Simulation summary

* NiGaO3 (nickel gallium oxide) in P6_3/mmc, -1% biaxial strain in the (11-20) plane: rev-vdW-DF2 magnetization M 0.20 μB/atom